Compound & Space group & Method & Bulk modulus B$_{0}$ [GPa] \\
\hline
Ag$_{2}$Au$_{6}$Sn & Immm & PET-OMAD-S (machine-learned potential) & 130 \\
B$_{2}$C$_{2}$Sr & P4/mbm & PET-OMat-S (machine-learned potential) & 123 \\